DFT results

## Ba4 Fe1 O8 Ru1 [Cmmm], (0 1 0)-oriented surface, terminated by Ba2O2 over FeRuO4
r2SCAN+U results
directionally averaged tensile surface stress: 1.3 N/m

## Fe2 Pt1 Ti1 [P4/mmm], (1 1 1)-oriented surface, terminated by Fe2 Pt1 Ti1 over Fe2 Pt1 Ti1
DFT-r2SCAN results
directionally averaged tensile surface stress: 2.5 N/m

## In1 Y2 [P63/mmc], (11-20)-oriented surface, terminated by In1 Y2 over In1 Y2
DFT-r2SCAN results
directionally averaged tensile surface stress: 1.3 N/m

## kappa-phase Hf9Mo4Si, (0001)-oriented surface, terminated by a half layer of Mo over 3 Hf
DFT-r2SCAN results
directionally averaged tensile surface stress: 1.9 N/m

## Sr1 Zn11 [I41/amd], (2 1 0)-oriented surface, terminated by a half layer of Zn over Zn and 3 Zn
DFT-r2SCAN results
directionally averaged tensile surface stress: 0.9 N/m

## Ba2 S4 Ti1 [P21/m], (1 0 -1)-oriented surface, terminated by Ba over S
r2SCAN+rVV10 results
directionally averaged tensile surface stress: 0.1 N/m

## Ge2 Ni1 [Cmce], (1 1 0)-oriented surface, terminated by Ge over Ni
DFT-r2SCAN results
directionally averaged tensile surface stress: 2.3 N/m

## Ni2 Si3 [P63/mmc], (10-10)-oriented surface, terminated by a half layer of Si over NiSi
DFT-r2SCAN results
directionally averaged tensile surface stress: -1.2 N/m

## rock-salt SrTe [Fm-3m], (100) surface, ending in SrTe over SrTe
r2SCAN+rVV10 results
directionally averaged tensile surface stress: 0.6 N/m

## Tl2PtCl6 [Fm-3m], (111) surface, ending in TlCl3 over Pt
r2SCAN+rVV10 results
directionally averaged tensile surface stress: 0.1 N/m

## Ba4 Ca1 Mg1 [P4/mmm], (1 0 0)-oriented surface, terminated by a half layer of Ba2Mg over Ba2Ca
DFT-r2SCAN results
directionally averaged tensile surface stress: 0.1 N/m

## Cu1 O8 P2 Ti1 [P21/m], (0 1 0)-oriented surface, terminated by O over O and CuTiP2O4
DFT-r2SCAN results
directionally averaged tensile surface stress: -0.1 N/m